When CdTe (F-43m) at a substitutional Cl doping level of 9.0×10²⁰ cm⁻³ (Te-site dopant fraction x = 6.25%) (neutral dopants in a periodic supercell, lattice constants fixed at the undoped r2SCAN+rVV10 values, without SOC) is calculated with LAK on r²SCAN geometries (remark: not checked against measurements), the M_rms·V_cell for dopant scattering of electrons (q = 0.96 Å⁻¹, states 1.06 eV from Ec) is 110 eV Å³.